First-principles data

HfZr₂Se₆ (hafnium zirconium selenide) (#164) / r2SCAN+rVV10 / G-modulus 24 GPa / Young's modulus E 59 GPa
Ba3RhZn2 (Cmcm) / r²SCAN / G-modulus 10 GPa / Young's modulus E 25 GPa
Ta₄CN (#164) / r²SCAN / G-modulus 136 GPa / Young's modulus E 351 GPa
YThN2 (P4/mmm) / r²SCAN / G-modulus 103 GPa / Young's modulus E 258 GPa
Fe₅(PO₄)₄ (#2) / r2SCAN+U / G-modulus 45 GPa / Young's modulus E 112 GPa
Ti₂Ge₃Si (#51) / r²SCAN / G-modulus 88 GPa / Young's modulus E 211 GPa
La₂Pd₆H (lanthanum palladium hydride) (#225) / r²SCAN / G-modulus 46 GPa / Young's modulus E 122 GPa
HfIrSn (P-62m) / r²SCAN / G-modulus 72 GPa / Young's modulus E 190 GPa